Computed values

According to DFT-PBEsol, Nb at the Sn position in stannite Cu2ZnSnS4 (1 in 4) (remark: doubtful: the moment doesn't fit the electron count, so bands are partly filled on this k-mesh) has a net μ_spin per cell of 0.555 μB and a largest atomic spin magnetic moment of 0.302 μB.
At the PET-MAD-S 1.6+D3(BJ) (machine-learned potential) level, a sheet of NaCN4H3O [Pmma] (2 layers) shows an energy of cleavage of 0.88 J/m².
At the r2SCAN+D4 level, Zn2GaNO2 (100) [Cmc21, no. 36] (14.4 Å film) shows a CBM depth below vacuum of 3.96 eV.
According to DFT-HSE06, the (110) surface of Ru3Pt5 [P4/mmm] (9.6 Å film) has a work function φ of 5.45 eV.
At the DFT-HSE06 level, Mn2In3 [P4/m] (remark: not the ground state) shows a mean atomic volume of 21.4 Å³/atom.
According to HSEsol, Hf3Cu2Al7 [R-3m] has a mean density of states in a window of roughly ±0.4 eV centred on EF of 0.284 states/eV per atom.
At the DFT-PBEsol level, Ga6PAs5 (100) [C2, no. 5] (17.9 Å film) shows a CBM depth below vacuum of 4.14 eV.
At the MACE-MPA-0 (machine-learned potential) level, Ba2Pd4SbS7 [P1, no. 1] (middle pair) (remark: doubtful: the cells may differ in a second way, such as a distortion that only some of them made, so their differences needn't come from the stated change) shows a binding energy Eb of the defect pair (negative for attraction) of -0.476 eV.
According to DFT-r2SCAN, Sb at the S position (site 1 of 2) in UScS3 [Cmcm, no. 63] (16.7% Sb) has a mean density of states in a window of roughly ±0.4 eV centred on EF of 0.478 states/eV per atom, a degree of spin polarisation around EF of 65.54 %, a net μ_spin per cell of 4.752 μB and a largest atomic spin magnetic moment of 2.356 μB.
According to DFT-r2SCAN, Ge at the As position (next to 6 Fe and 3 Mn) in MnFeAs [P-62m, no. 189] (1 in 9) has an energy of substitution of 0.13 eV.
According to DFT (LDA), RhAuCuZn (110) [F-43m, no. 216] (10.6 Å film) has a theoretical energy gap of 0.00 eV.
At the DFT-PBEsol level, Zr4PdPt3Ge4 [Pm] shows a mean density of states in a window of roughly ±0.4 eV centred on EF of 0.292 states/eV per atom and a ZrPtGe–ZrPdGe mixing energy (Pnma endmembers as reference) of -2.672 meV atom⁻¹.
According to DFT-r2SCAN, the (11-20) surface of CrRu3 [P-6m2] (4.0 Å film) (remark: doubtful) has a mean density of states in a window of roughly ±0.2 eV centred on EF of 1.218 states/eV per atom.
At the DFT-PBEsol level, P at the N position (site 2 of 5) in AlN [R3m, no. 160] (1 in 35) shows an energy of substitution of 4.15 eV.
At the DFT-PBEsol level, Y2NiZn (110) [Fm-3m, no. 225] (4.8 Å film) shows a mean density of states in a window of roughly ±0.2 eV centred on EF of 1.159 states/eV per atom.
At the DFT-PBEsol level, NaClF2 [R-3m, no. 166] shows a lattice parameter a of 3.729 Å, a lattice parameter c of 17.06 Å, a calculated density of 2.338 g/cm^3, a mean nearest-neighbor separation of 1.998 Å and a minimum nearest-neighbour distance of 1.877 Å.